First-principles data

HSE03 gives cubic lutetium aluminum oxide Lu6Al2O (space group Fm-3m) a calculated band gap of 0.00 eV.